According to HSE06, ZrNb2Mo3 (P4/mmm) has an electronic density of states near the Fermi level (within about 0.2 eV) of 0.884 states/eV per atom.
At the PBEsol level, Cd4HgS4Te (I-4m2) (remark: without LO-TO splitting) shows an ω_max(Γ) of 271 cm⁻¹.
According to PBEsol+DMFT, Fe3PtCo2 (Cmmm) has a maximum PM-phase persistent d-shell moment of 2.066 μB and an instantaneous d-shell moment (maximum over sites) of 2.510 μB.
At the PBEsol level, Sr2Ag2NiO2Se2 (I4/mmm) shows a lowest optical-branch frequency at the BZ center (negative for an imaginary mode) of 45.47 cm⁻¹.